Simulation summary

an O vacancy near the interface of amorphous SiO2 on amorphous InGaZnO4 (model 2), 1.8 Å into the amorphous SiO2 from interface 1, total charge 0, reaction: Si-Si + a free H atom → Si• + H-Si, or a bridge of H
functional: RPBE
remark: one path at one site in one model; may include a change elsewhere in the stack; not checked against measurements
energy of the initial state relative to the neutral site alone and a free H atom: 0.38 eV
energy of the transition state relative to the neutral site alone and a free H atom: 0.45 eV
energy of the final state relative to the neutral site alone and a free H atom: -1.69 eV